DFT results

RPBE ΔSCF on r2SCAN+rVV10 geometries predicts that a Br atom (bonded to 3 Mo of the surface) of adsorbed atomic Br on Mo(110) (clean surface) (coverage 0.89 per nm²) (remark: not checked against measurements) has a ΔBE(Br 3d5/2) vs. Br bonded to H in HBr(g) (adsorbate-free surface work function Φ added) of -3.17 eV.